Computed values

Hf$_{6}$AlN (hafnium aluminum nitride) (R$\bar{3}$) / DFT-PBEsol / lowest q = 0 optical phonon frequency ν$_{opt}$ (minus sign if imaginary): 61.68 1/cm
Ca-Mg-Cu compound CaMg$_{2}$Cu$_{4}$ (I4/mcm) / SevenNet-0 (machine-learned potential) / lowest q = 0 optical phonon frequency ν$_{opt}$ (minus sign if imaginary): 58.91 1/cm
Ga$_{2}$AlAs$_{3}$ (gallium aluminum arsenide) (Cc) / DFT-PBEsol / lowest q = 0 optical phonon frequency ν$_{opt}$ (minus sign if imaginary): 57.29 1/cm
Mg-Pt-Al compound Mg$_{2}$PtAl (P6$_{3}$/mmc) / DFT-PBEsol / lowest q = 0 optical phonon frequency ν$_{opt}$ (minus sign if imaginary): 73.28 1/cm
Hf5CoZn4 (P4/mmm) / SevenNet-l3i5 (machine-learned potential) (remark: doubtful: it relaxed to a cell whose proportions differ from the given one's by over 8%) / lowest q = 0 optical phonon frequency ν$_{opt}$ (minus sign if imaginary): 26.12 1/cm
Hf-In compound Hf$_{5}$In$_{3}$ (P4/mmm) / MACE-MPA-0 (machine-learned potential) / lowest q = 0 optical phonon frequency ν$_{opt}$ (minus sign if imaginary): 41.88 1/cm
Hf$_{2}$CBi (P6$_{3}$/mmc) / DFT-PBEsol / lowest q = 0 optical phonon frequency ν$_{opt}$ (minus sign if imaginary): 50.05 1/cm
Sc-Zr-Rh compound Sc$_{5}$ZrRh$_{6}$ (Cmmm) / DFT-PBEsol / lowest q = 0 optical phonon frequency ν$_{opt}$ (minus sign if imaginary): 110.6 1/cm
Ir-Rh-Ni-Al compound IrRh$_{2}$Ni$_{2}$Al$_{5}$ (P4/mmm) / PET-OMat-S (machine-learned potential) / lowest q = 0 optical phonon frequency ν$_{opt}$ (minus sign if imaginary): 68.76 1/cm
Au-Sn-Bi compound AuSn$_{2}$Bi (R$\bar{3}$m) / DFT-PBEsol / lowest q = 0 optical phonon frequency ν$_{opt}$ (minus sign if imaginary): 49.82 1/cm
SrLa$_{4}$Se$_{5}$ (strontium lanthanum selenide) (I4/mmm) / DFT-PBEsol / lowest q = 0 optical phonon frequency ν$_{opt}$ (minus sign if imaginary): 35.34 1/cm
AsSBr (P2$_{1}$/m) / PET-OMAD-S+D3(BJ) (machine-learned potential) / lowest q = 0 optical phonon frequency ν$_{opt}$ (minus sign if imaginary): 76.56 1/cm
BaCaZnP2 (Cmc21) / DFT-PBEsol / lowest q = 0 optical phonon frequency ν$_{opt}$ (minus sign if imaginary): 67.28 1/cm
Pt-Ni-Cu compound Pt$_{5}$Ni$_{4}$Cu (P4/mmm) / EAM (force field) / lowest q = 0 optical phonon frequency ν$_{opt}$ (minus sign if imaginary): 40.93 1/cm
FeTi$_{2}$Si$_{2}$ (iron titanium silicide) (C2/m) / DFT-PBEsol / lowest q = 0 optical phonon frequency ν$_{opt}$ (minus sign if imaginary): 146.1 1/cm
InAl3As3Sb (Cm) / PET-MAD-S 1.6+D3(BJ) (machine-learned potential) / lowest q = 0 optical phonon frequency ν$_{opt}$ (minus sign if imaginary): 46.36 1/cm